| Compound | Space group | experiment | Theory | Result |
|---|---|---|---|---|
| Zn2Ga8Al3 | Cmmm | - | DFT (r2SCAN) | absorption of a small sphere in water (400 to 700 nm) 4.9 μm²/μm³; absorption of a small sphere in water (700 to 1350 nm) 1.4 μm²/μm³ |
| K3NaSi4 | P21/c | - | DFT (r2SCAN) | hole mass (at 4° from a) 0.58 m_e; hole mass (along b) 4.1 m_e; hole mass (at 4° from the normal to the ab plane) 6.4 m_e |
| Na3Rh2USe6 | C2/m | - | DFT (r2SCAN) | formation energy -1.08 eV per atom |
| CaAg5Ga2 | Immm | - | DFT (r2SCAN) | absorption of a small sphere in water (400 to 700 nm) 30 μm²/μm³; absorption of a small sphere in water (700 to 1350 nm) 3.5 μm²/μm³ |
| Sc2ZrAg | P4/mmm | - | DFT (r2SCAN) | interband ε2 (3 eV) 11; interband ε2 (5 eV) 4.2 |
| Yb3Si5 | P-62m | - | DFT (r2SCAN) | elastic constant (C11) 101 GPa; elastic constant (C12) -14.2 GPa; elastic constant (C13) 43.1 GPa; elastic constant (C33) 130 GPa; elastic constant (C44) 67.5 GPa |
| BaAl2Ge2 | I4/mmm | - | DFT (r2SCAN) | mean Bader charge (Ba) 1.32 e; mean Bader charge (Al) 1.68 e; mean Bader charge (Ge) -2.35 e |
| Zr2PdGa | P4/mmm | - | DFT (r2SCAN) | interband ε2 (0.5 eV) 82; interband ε2 (0.75 eV) 66; interband ε2 (1 eV) 42; interband ε2 (1.25 eV) 29; interband ε2 (1.5 eV) 19; interband ε2 (2 eV) 12 |
| Zr5Pd9P7 | Amm2 | - | DFT (r2SCAN) | colour CIELAB (L*) 74; colour CIELAB (a*) 1; colour CIELAB (b*) 3; colour CIELAB (C*) 3 |
| SrLa2Ru | R-3m | - | DFT (r2SCAN) | nearest neighbours (La–Ru) 2.84 Å; nearest neighbours (Sr–Sr) 4.19 Å |
| PtAuBi2 | P-3m1 | - | r2SCAN+rVV10 | volume 24.1 Å³ per atom |
| Sr7SnP6 | Ibam | - | r2SCAN+rVV10 | calculated least direct gap with spin-orbit coupling 1.41 eV |
| C6H6MnO6S | Pnma | - | r2SCAN+rVV10 | hole mass (along c) 33 m_e |
| Y4IrGa3 | Pmm2 | - | DFT (r2SCAN) | states at the Fermi level per eV per atom of its element (Y 4d) 0.90; states at the Fermi level per eV per atom of its element (Ir 5d) 0.42; states at the Fermi level per eV per atom of its element (Ga 4s) 0.018; states at the Fermi level per eV per atom of its element (Ga 4p) 0.47 |
| ZrPdZn | P63/mmc | - | DFT (r2SCAN) | quadrupole coupling size (Pd) 153 MHz; highest NQR line (Pd) 45.8 MHz; field gradient Vzz (Zn) 5.85 ×10²¹ V/m²; field gradient's asymmetry (Zn) 0.00; quadrupole coupling size (Zn) 17.3 MHz; highest NQR line (Zn) 5.18 MHz |
| BaDyFe4O7 | P21 | - | r2SCAN+U | field gradient Vzz (Ba) -8.27 ×10²¹ V/m²; field gradient's asymmetry (Ba) 0.35; quadrupole coupling size (Ba) 47.2 MHz; highest NQR line (Ba) 24.1 MHz |
| Tl3Mg2NiF9 | P-3m1 | - | r2SCAN+U | Curie Weiss temperature -2.1 K |
| C21H16FN | P-1 | - | r2SCAN+SOC | valence spin splitting 0.00 meV; valence spin splitting coefficient α 0.00 eV Å; conduction spin splitting 0.00 meV; conduction spin splitting coefficient α 0.00 eV Å |
| fcc Ar | - | electron mass = 0.45 m_e (solid, from Wannier series of CH3I impurity, impurity exciton spectra) | r2SCAN+rVV10 | electron effective mass 0.55 electron masses |
| TaO2 | Pbca | - | DFT (r2SCAN) | resistivity times mean free path along worst axis 706 ×10⁻¹⁶ Ω m² |
| ZnPuO4 | Pnc2 | - | DFT (r2SCAN) | magnetisation 0.30 T |
| Sc2FeRu2Rh3B2 | Pbam | - | DFT (r2SCAN) | mean Bader charge (Sc) 1.62 e; mean Bader charge (Fe) 0.49 e; mean Bader charge (Ru) -0.64 e; mean Bader charge (Rh) -0.69 e; mean Bader charge (B) -0.20 e |
| C5H9N2O8Tm | C2221 | - | r2SCAN+rVV10 | distance to the next valence band 0.02 eV |
| MgTe | Pmmn | - | r2SCAN+rVV10 shifted to the HSE06 gap | refractive index at long wavelengths 2.24; electronic permittivity 5.03; refractive index at 589 nm 2.38; birefringence at long wavelengths 0.060; birefringence at 589 nm 0.073; Abbe number 12 |